With r2SCAN+rVV10, we obtain for the etch reaction CaF2(s) + Hhfac(g) → CaF(hfac)(g) + HF(g) of solid CaF2 (Fm-3m) a net reaction energy per atom removed of 3.77 eV.